First-principles data

Within DFT-r2SCAN, monoclinic In2PaF7 (space group C2/c) is found to have a magnetic moment of 0.00 Bohr magnetons per atom.